First-principles data

## Bi2Sb2STe5 (Cm), two-dimensional crystal, 2-layer-thick film
rev-vdW-DF2 results
hole mass (harmonic mean over directions): 0.263 m_e

## lanthanum dititanate (C2/m), (110)-oriented surface, 17.3-Å-thick slab
HISS results
electron affinity: 1.58 eV

## Ta3Nb2CrC6 (P3m1)
optPBE-vdW results
density of states within about 0.4 eV of the Fermi level: 0.399 states/eV per atom
spin polarisation near the Fermi level: 12.03 %
largest spin moment on one atom: 1.984 μB

## CsVCl6 (C2/m)
r2SCAN meta-GGA results
remark: doubtful
hole mass (harmonic mean over directions): 2.144 m_e

## Sn4BiTe5 (R-3m), neutral point defect Bi_{Te} (site 3 of 3), 30-site supercell
HSE06 hybrid DFT results
density of states within about 0.4 eV of the Fermi level: 0.359 states/eV per atom

## Zr3Te (P4/mmm), (110)-oriented surface, 7.8-Å-thick slab
HISS results
density of states within about 0.2 eV of the Fermi level: 0.778 states/eV per atom

## Ag7Cu3 (P4mm), (110)-oriented surface, 4.0-Å-thick slab
r2SCAN meta-GGA results
surface energy: 1.14 J/m2

## In4Ga3Sb7 (R3), neutral point defect Vac_{Sb} (site 1 of 3), relative to the pure elements, supercell of 28 atoms
DFT-LDA results
remark: doubtful: it includes the strain energy of another functional's geometry
formation energy: 2.79 eV

## MgTiIrRh (F-43m), Fe substituting for Rh, 1 in 8
HSE06 hybrid DFT results
remark: doubtful
density of states within about 0.4 eV of the Fermi level: 0.205 states/eV per atom

## W4Cr5 (I4/mmm)
HSE06 hybrid DFT results
calculated band gap: 0.00 eV

## Cr3Al4 (I4/mmm), (100)-oriented surface, 7.5-Å-thick slab
AM05 results
remark: doubtful
net magnetic moment: 0.54 μB/atom

## Co2GaAl (Fm-3m), (110) surface, 4.0 Å film
r²SCAN+SOC results
net magnetic moment: 0.66 μB/atom